Calculated properties

Within r2SCAN+rVV10, a shorted capacitor of polar (Pca21) Hf0.5Zr0.5O2 (001) between W(110) electrodes (8 cation planes thick, ordered alloy, bcc W strained to fit the film, abrupt single-domain model, polarization counted from cubic fluorite, with 1/2 O added for each outermost cation at its top interface, polarized toward the top interface, planes counted from the interface that the polarization points away from) (remark: not checked against measurements) is found to have a cation–anion polar displacement along the film normal in cation plane 8 of 0.31 Å.